Simulation summary

LC-ωPBE predicts that non-defect Si-O bond near the interface of a-SiO2 covered by a-HfO2 (1.3 Å into the amorphous SiO2 from interface 1, total charge 0, reaction: Si-O + a free H atom → Si• + H-O) (remark: one path at one site in one model; the bonds that change differ from those named; an end point may not be fully relaxed; not checked against measurements) has an energy of the initial state relative to the neutral site alone and a free H atom of 0.14 eV.
LC-ωPBE gives non-defect Si-O bond near the interface of a-InGaZnO4 covered by a-SiO2 (0.4 Å into the amorphous InGaZnO4 from interface 1, total charge 0, reaction: among the atoms of Si-O + a free H atom, a step that breaks In-O, In-O and Zn-O and forms In-O, Zn-O, Zn-O and O-H) (remark: one path at one site in one model; not checked against measurements) an energy of the initial state relative to the neutral site alone and a free H atom of 0.48 eV.